{"formula": "[HfCl(OH)3(H2O)2] in water", "case": "distorted octahedral, singlet", "xc": "B3LYP-D4/C-PCM with no outer waters", "bond length from Hf to Cl [Å]": 2.552, "shortest bond length from Hf to hydroxide [Å]": 1.995, "longest bond length from Hf to hydroxide [Å]": 2.008, "bond length from Hf to water [Å]": 2.333}